First-principles data

* CrCsFeLiO9V2 (#11): r²SCAN K_0 59 GPa
* O5ScYZr (#14): r²SCAN E_form -3.8 eV per atom
* K3Pd4Tl4 (#217): r²SCAN atomic volume 27 Å³ per atom
* (11-22)-oriented Mn3Nb3Si2Zn surface (#190): r²SCAN surface energy γ 2.2 J/m²
* AuGeSn5 (#6): r²SCAN magnetic moment 0.0 μ_B/atom
* O7Ta2Zr (#2): r2SCAN+rVV10 E_form -3.3 eV per atom
* MnFeO3 (Ibca): r2SCAN+U K_0 184 GPa
* F3FeO3W (#146): r²SCAN atomic volume 13 Å³ per atom